formula, symmetry, theory, crystallographic density Dx [g/cm^3], energy relative to competing phases [meV per atom], electronic DOS g(EF) [per eV per atom]
PtTl2, I4/mcm, r2SCAN meta-GGA, 14.76, 11, 0.34